Computed values

MACE-MPA-0 (machine-learned potential) gives Mo substituting for Si (site 3 of 3) in 6H-SiC in P63mc (1 in 24) a ΔE_sub of 3.32 eV. r2SCAN meta-GGA gives Ru₃Co₂Ni in P3m1, trigonal a softest optical mode frequency at q = 0 (negative if unstable) of 78.31 1/cm.